Q: What does WC give for Ba2CaTa2O8 in R-3m (remark: doubtful)?
A: The hole effective mass (harmonic mean over directions) is 2.622 m_0.